DFT results

[RPA on RPBE's orbitals, for r²SCAN+rVV10's lowest face] CaC6 (R-3m): surface formation energy calculated within the random-phase approximation (RPA) = 0.40 J/m^2